Li3PaSn2S6 (C2/m) by HSE06 → theoretical band gap 1.77 eV
C8H15NO6 (P21, #4) by HSE06 → theoretical band gap 6.37 eV
SrAg3Zn2 (Cmcm, #63) by r²SCAN → theoretical band gap 0.00 eV
CrHfTe4 (P2/m, #10) by HSE06 → theoretical band gap 0.00 eV
Mg2Rh5Si2Sb (P4/mbm, #127) by HSE06 → theoretical band gap 0.00 eV
La2OsO5 (I4/m) by r²SCAN → theoretical band gap 0.88 eV
SrAu5Sn2 (Immm, #71) by r²SCAN → theoretical band gap 0.00 eV
Ca3Ag3SbP2 (P-62m, #189) by HSE06 → theoretical band gap 0.10 eV
PbScInBr6 (P312, #149) by HSE06 → theoretical band gap 3.30 eV
perovskite YGaO3 (Pnma, #62) by HSE06 → theoretical band gap 5.82 eV
Cs6Br2ClF3 (C2/m, #12) by HSE06 → theoretical band gap 5.74 eV
Bi2MnTiO6 (Pm, #6) by HSE06 → theoretical band gap 2.48 eV
BaLaGaS4 (P21/m) by HSE06 → theoretical band gap 2.49 eV
CsGaUO2(PO4)2 (P-1, #2) by HSE06 → theoretical band gap 4.61 eV
Cd3(CO3)(SeO3)(OH)2 (Pnma) by HSE06 → theoretical band gap 4.87 eV
Mn5(HPO4)2(PO4)2·4H2O (C2/c) by r2SCAN+U → theoretical band gap 3.92 eV